crystal  system  method  remark  size of the quadrupole coupling C_Q of ²H (mean over the 4 sites where its O is bonded to 2 In and 1 Zn) [MHz]  size of the quadrupole coupling C_Q of ²H (mean over the 3 sites where its O is bonded to 3 In) [MHz]  size of the quadrupole coupling C_Q of ²H (mean over the 7 sites where its O is bonded to 1 In and 1 Ga) [MHz]  size of the quadrupole coupling C_Q of ²H (mean over the 3 sites where its O is bonded to 1 In and 1 Zn) [MHz]
amorphous oxide with a metal composition of In:Ga:Zn = 2:3:1  hydroxyl's H at interstitial H (charge -1; with two electrons trapped on metals)  r2SCAN meta-GGA  such values missed their lab check, which had only other elements; a learned potential made the glass; some sites may ionize in a larger cell; some sites aren't minima in HSE06; some sites include a lasting rearrangement of the glass; most sites are probably less stable than at charge +1  0.201  0.239  0.179  0.258